DFT (r2SCAN) gives YSc₂AlInN₅ (space group Cm, #8) (remark: doubtful: the cell and its end members may not have kept one structure) an energy of mixing from YSc2In2N5 and YSc2Al2N5 in the Cm structure of 19.56 meV/atom.